Computed values

crystal, space group, method, minimum direct gap minus fundamental gap from HSE06 with spin-orbit coupling [eV], Eg(HSE06) − Eg(HSE06+SOC) [eV]
Pb5La2S8, No. 12, HSE06 with spin-orbit coupling, 0.00, 0.85